Simulation summary

RbBiCuBr6 (No. 1) by HSE06 -> calculated smallest direct band-gap energy Eg,dir 1.87 eV
Ag2Cu2Cl5 (P21/m) by r²SCAN+rVV10 -> average electron effective mass 7.00 m0
Y2MnSnO6 (No. 146) by r²SCAN+U -> slope of Eg versus pressure -11.5 meV/GPa, calculated band-gap deformation potential dE_g/d ln V 1.51 eV, calculated volume deformation potential of the minimum direct band gap 1.51 eV, logarithmic derivative of the magnetic moment with respect to volume 0.04, bulk modulus 131 GPa
Cs3Tl3GeBr8 (No. 166) by r²SCAN+rVV10 -> average volume per atom 42.0 A^3/atom
YbZnGaAl2 (No. 107) by r²SCAN -> 4s orbital population per Ga atom (occupied states) 1.0, EF-referenced center of mass of the occupied Ga 4s partial DOS -7.16 eV, 4p orbital population per Ga atom (occupied states) 2.5, EF-referenced center of mass of the occupied Ga 4p partial DOS -3.18 eV, 3p orbital population per Al atom (occupied states) 2.3, EF-referenced center of mass of the occupied Al 3p partial DOS -3.75 eV
CuMgZnF6 (P42nm) by r²SCAN+U -> 3d orbital population per Cu atom (occupied states) 9.1, DOS-weighted average of E − E_VBM over occupied Cu 3d states -2.97 eV, 3d orbital population per Zn atom (occupied states) 10, DOS-weighted average of E − E_VBM over occupied Zn 3d states -3.21 eV, 2p orbital population per F atom (occupied states) 5.8, DOS-weighted average of E − E_VBM over occupied F 2p states -3.13 eV
Ba2AgAu (No. 11) by r²SCAN -> electric field gradient Vzz at Ag -6.02 ×10²¹ V/m², EFG asymmetry (Ag) 0.97
GaAlVF6 (No. 149) by r²SCAN+U -> mean atomic spin moment of vanadium including its induced spin density 3 μ_B
Sc4CoGa3 (No. 123) by r²SCAN -> bulk modulus B 88 GPa
Sc2MnSi (No. 38) by r²SCAN -> avg. Im ε_inter for λ from 800 to 2500 nm 24
TlAlIrO6 (P-31c) by r²SCAN -> electric field gradient Vzz at Tl -4.95 ×10²¹ V/m², EFG asymmetry (Tl) 0.41, electric field gradient Vzz at Al 0.40 ×10²¹ V/m², EFG asymmetry (Al) 0.19, Al NQCC (absolute value) 1.41 MHz, Al NQR frequency ν_NQR (highest line) 0.420 MHz
Y8IrAu2 (No. 12) by r²SCAN -> average volume per atom 26.7 A^3/atom